Computed values

## ZnCN2 (R-3m)
RPA@r²SCAN results
enthalpy of formation: -0.01 eV/atom

## LaAg2Ca (#71)
r2SCAN results
DOS within ~0.4 eV of EF: 0.700 states/eV per atom
highest Γ-point phonon frequency of the simulation cell: 166.1 cm^-1